{"formula": "SiSn", "sg": "R-3m", "xc": "GGA-PBE", "calculated density [g/cm³]": 4.391, "mean nearest-neighbor separation [Å]": 2.573, "lattice constant a [Å]": 4.232, "c-axis lattice parameter [Å]": 21.48, "mean bond length between the Sn site and its 4 nearest neighbours [Å]": 2.722}
{"formula": "In2SbAs", "sg": "P-4m2", "xc": "GGA-PBE", "calculated density [g/cm³]": 5.375, "mean nearest-neighbor separation [Å]": 2.747, "lattice constant a [Å]": 4.533, "c-axis lattice parameter [Å]": 6.409, "mean bond length between the Sb site and its 4 nearest neighbours [Å]": 2.838}
{"formula": "KTaO3", "sg": "Pm-3m", "case": "-3% biaxial strain in the (001) plane", "measured": "unstrained KTaO3 (cubic perovskite, Pm-3m): density 7.022 g/cm³ (calculated from crystal structure)", "xc": "GGA-PBEsol", "calculated density [g/cm³]": 7.391, "mean nearest-neighbor separation [Å]": 2.109, "minimum distance from K to its nearest neighbors [Å]": 2.733, "maximum first-shell bond length around potassium [Å]": 2.792, "lattice strain perpendicular to the (001) planes [%]": 1.114}
{"formula": "Mg2LaCo9", "sg": "R-3m", "xc": "GGA-PBEsol", "calculated density [g/cm³]": 7.510, "mean nearest-neighbor separation [Å]": 2.481, "lattice constant a [Å]": 4.851, "c-axis lattice parameter [Å]": 23.37, "Co-site bond distance averaged over the first neighbor shell [Å]": 2.423}